We ran PET-MAD-S 1.6 (machine-learned potential) on Te substituting for S in Mg3SSe2 (Cc) (1 in 6) and found that its substitution energy is 1.38 eV.
We ran WC on the (100) surface of Nb4Ru (C2/m) (12.9 Å film) and found that its work function is 3.15 eV.
When substitutional Zr on the Nb site in TiNb₂Sn (P4₂/mmc) (site fraction 1/16) is calculated with LDA, the density of states within about 0.4 eV of the Fermi level is 1.260 states/eV per atom.
When K₂CaCdSb₂ (P-4m2) is calculated with GW (G0W0 from r2SCAN), the calculated widest gap near the Fermi level is 1.230 eV and the calculated gap between filled and empty levels is 1.230 eV.